With PBEsol on HSE06 geometries, we obtain for V$_{La}$-N$_{O}$ in hexagonal lanthanum sesquioxide (P-3m1) (charge -3, spin 1/2, on the O site with 6 La at a mean 2.73 Å, about C1 symmetry, nucleus: O with 4 La at 2.36 to 2.40 Å, 3.0 Å from the atom with the most spin) a ¹⁷O A$_{iso}$ of 0.09 MHz, an anisotropic part b of the ¹⁷O hyperfine interaction (A∥ = a$_{iso}$ + 2b) of -1.08 MHz, a ¹⁷O quadrupole coupling constant of 0.33 MHz and a N↑ − N↓ in the atom's Voronoi cell of 0.006 electrons.
Calculations on a C atom (in a molecule with no bond to the surface; bonded to 3 H and C; one of 2 alike) of intact adsorbed SiMe3(NEt2) on Ru(0001) with 1 ML of H in fcc sites (adsorbed at a surface density of 0.99 × 10¹⁴ per cm²) with r2SCAN on r2SCAN+rVV10 geometries (remark: at best metastable, as a reacted form is lower) yield an atoms-in-molecules (AIM) charge on C in the ground state of -0.01 e, a final-state partial charge on C from Bader analysis, including the charge of the core hole of -1.10 e and an adsorbate's uptake of Bader electrons in response to core ionisation (overstates the charge transfer) of 0.23.
With LAK on r2SCAN geometries, we obtain for an O atom (bonded to 3 In at 2.10 to 2.14 Å) in amorphous mixed oxide of indium, gallium and zinc in the atomic proportions 3:1:1 (undefected host, quenched structure no. 8) (remark: such values missed their lab check; a learned potential made the glass) an electric quadrupole coupling constant C_Q of the O-17 nucleus of 4.04 MHz.
With optB88-vdW//rev-vdW-DF2, we obtain for CH3CH2CH2CH adsorbed on Al/Cu-terminated η2-CuAl(001) (axes b < c < a) (remark: the same calculation in rev-vdW-DF2 missed its lab check) a formation energy with CH$_4$(g) and H$_2$(g) as reference states of 2.33 eV.
With r2SCAN on HSE06 geometries, we obtain for Si$_{Zr}$-Nb$_{Zr}$ in monoclinic zirconium(IV) oxide (charge -1, spin 1, about C1 symmetry, nucleus: O with 2 Zr at 2.04 to 2.12 Å and 1 Nb at 2.18 Å, 2.18 Å from the atom with the most spin) (remark: in a test radical the isotropic part was over 25% off the all-electron value) a ¹⁷O A$_{iso}$ of -1.35 MHz and an anisotropic part b of the ¹⁷O hyperfine interaction (A∥ = a$_{iso}$ + 2b) of 1.67 MHz.
With r2SCAN+rVV10, we obtain for the band of the bend of SiH bonded to three Si (10 modes per cell) at the reacting site before the step Si-H* + Hf(NEtMe)4 → Si-Hf(NEtMe)3* + HNEtMe on Si(111), with one H on each top Si atom (1.2 nm² cell) (remark: not checked against measurements) an infrared intensity I$_⊥$ (per cell, field perpendicular to the surface plane) of 0.0 km/mol.
Calculations on Si on B's site next to interstitial H in h-BN (P63/mmc) (at the measured lattice, charge +1, spin 1/2, about Cs symmetry, nucleus: Si with 3 N at 1.69 to 1.80 Å, part of the defect and with the most spin) with r2SCAN on HSE06 geometries (remark: this charge is never the stable one) yield a N↑ − N↓ in the atom's Voronoi cell of 0.579 electrons.
Calculations on an O atom (of a hydroxyl; neighbours In at 2.20 Å (which has 5 O), In at 2.32 Å (6 O), In at 2.41 Å (6 O); H at 1.027 Å; 1.03 Å from the defect) at an O vacancy holding two H (charge +2; as one H on metal and a hydroxyl; the missing O was bonded to 2 In and 2 Zn; nearest metals Zn at 2.2 Å, In at 2.2 Å, Zn at 2.3 Å, In at 2.6 Å and In at 2.9 Å) in a-In-Zn-O (cation ratio In:Zn = 2:1) with r²SCAN (remark: such values missed their lab check; a learned potential made the glass; includes a lasting rearrangement of the glass; the sign means little, as η is near 1) yield an electric quadrupole coupling constant C_Q of the O-17 nucleus of 3.18 MHz and an asymmetry parameter η of the electric field gradient tensor of 0.74.